Simulation summary

We ran HSE12s on Nb8Au in I4/mmm, tetragonal (-1% biaxial strain in the (001) plane) and found that its volume is 17.6 Å³ per atom. We ran DFT (r2SCAN) on Ca2Ir4InGe3 in P-4m2 (-2.4% uniaxial strain along [001]) and found that its lattice constant a is 4.250 Å, its lattice constant c is 10.30 Å, its density is 10.55 g/cm³, its mean distance to the nearest neighbour is 2.617 Å, its shortest distance from Ca to its first shell of neighbours is 3.227 Å and its longest distance from Ca to its first shell of neighbours is 3.404 Å.